DFT results

compound, space group, case, functional, work function [eV]
RhSn2, -, "slab model of the (101) surface, ~11 Å thick, outermost Sn replaced by Ge", hybrid DFT (HSE06), 4.52
Y2ScGa6, P6/mmm, "(10-10) surface, 6.3 Å film", DFT (LDA), 4.46